Task: estimate the CHGNet 0.3.0+D3(BJ) (machine-learned potential) result for TiF2Cl2 (#65) (+0.5% biaxial strain in the (010) plane).
Answer: cell volume per atom 23.3 A^3/atom